DFT results

Task: estimate the r²SCAN+U with independent particles and r²SCAN+U's gap, at 589 nm result for NaFeO2 in P41212.
Answer: double refraction at 589 nm (if that is longer than the direct-gap wavelength) 0.032 and sub-direct-gap refractive index n(589 nm) 2.01

Task: estimate the r²SCAN+U with independent particles and r²SCAN+U's gap, at 589 nm result for As2Cu3O8 in P-1.
Answer: double refraction at 589 nm (if that is longer than the direct-gap wavelength) 0.333 and sub-direct-gap refractive index n(589 nm) 2.21

Task: estimate the r²SCAN with independent particles and HSE06's gap, at 589 nm result for Rb2Sb4S7 in P-1.
Answer: double refraction at 589 nm (if that is longer than the direct-gap wavelength) 0.499 and sub-direct-gap refractive index n(589 nm) 2.86

Task: estimate the r²SCAN+rVV10 with independent particles and HSE06's gap, at 589 nm result for AlInN2 in Pna21.
Answer: double refraction at 589 nm (if that is longer than the direct-gap wavelength) 0.067 and sub-direct-gap refractive index n(589 nm) 2.36

Q: What does r²SCAN+rVV10 with independent particles and HSE06's gap, at 589 nm give for In3GaO6 in R3?
A: The double refraction at 589 nm (if that is longer than the direct-gap wavelength) is 0.048 and the sub-direct-gap refractive index n(589 nm) is 2.05.

Q: What does r²SCAN with independent particles and HSE06's gap, at 589 nm give for CdNd2O2Se2 in P42/nmc (remark: 4f levels left out)?
A: The double refraction at 589 nm (if that is longer than the direct-gap wavelength) is 0.059 and the sub-direct-gap refractive index n(589 nm) is 2.54.

Q: What does r²SCAN+U with independent particles and r²SCAN+U's gap, at 589 nm give for NiTe2O5 in Pnma?
A: The double refraction at 589 nm (if that is longer than the direct-gap wavelength) is 0.176 and the sub-direct-gap refractive index n(589 nm) is 2.33.

Q: What does r²SCAN with independent particles and HSE06's gap, at 589 nm give for KInSe2 in I-42d?
A: The double refraction at 589 nm (if that is longer than the direct-gap wavelength) is 0.144 and the sub-direct-gap refractive index n(589 nm) is 2.43.

Task: estimate the r²SCAN with independent particles and HSE06's gap, at 589 nm result for 4H-SZn.
Answer: double refraction at 589 nm (if that is longer than the direct-gap wavelength) 0.010 and sub-direct-gap refractive index n(589 nm) 2.37

Task: estimate the r²SCAN with independent particles and HSE06's gap, at 589 nm result for CaO5Si2 in Pbam.
Answer: double refraction at 589 nm (if that is longer than the direct-gap wavelength) 0.032 and sub-direct-gap refractive index n(589 nm) 1.77

Q: What does r²SCAN with independent particles and HSE06's gap, at 589 nm give for GdScO3 in Pnma?
A: The double refraction at 589 nm (if that is longer than the direct-gap wavelength) is 0.049 and the sub-direct-gap refractive index n(589 nm) is 2.05.

Task: estimate the r²SCAN with independent particles and HSE06's gap, at 589 nm result for O4ScY in Cm.
Answer: double refraction at 589 nm (if that is longer than the direct-gap wavelength) 0.148 and sub-direct-gap refractive index n(589 nm) 1.99

Q: What does r²SCAN with independent particles and HSE06's gap, at 589 nm give for O4SnZn2 in R-3?
A: The double refraction at 589 nm (if that is longer than the direct-gap wavelength) is 0.023 and the sub-direct-gap refractive index n(589 nm) is 1.94.

Task: estimate the r²SCAN with independent particles and HSE06's gap, at 589 nm result for orthorhombic Mo3O12Sc2.
Answer: double refraction at 589 nm (if that is longer than the direct-gap wavelength) 0.011 and sub-direct-gap refractive index n(589 nm) 1.90

Task: estimate the r²SCAN+rVV10 with independent particles and HSE06's gap, at 589 nm result for Ag3TaTe2Se2 in Cmm2.
Answer: double refraction at 589 nm (if that is longer than the direct-gap wavelength) 0.148 and sub-direct-gap refractive index n(589 nm) 2.91

Task: estimate the r²SCAN with independent particles and HSE06's gap, at 589 nm result for HP-Bi2O3.
Answer: double refraction at 589 nm (if that is longer than the direct-gap wavelength) 0.045 and sub-direct-gap refractive index n(589 nm) 2.56